Computed values

crystal, case, theory, remark, passivation reaction energy (negative if exothermic) exchanging atoms with H2 molecules and F2 molecules (Fermi level at mid-gap of β-Ga2O3) [eV], passivation reaction energy (negative if exothermic) from HF (Fermi level at mid-gap of β-Ga2O3) [eV]
an O vacancy with added H and F near the interface of amorphous Al2O3 on β-Ga2O3(-201), 1.1 Å into the amorphous Al2O3 from interface 1, HSE06, one site in one model; a lower structure may be missing; its depth differs with its charge; not checked against measurements, -6.14, -3.24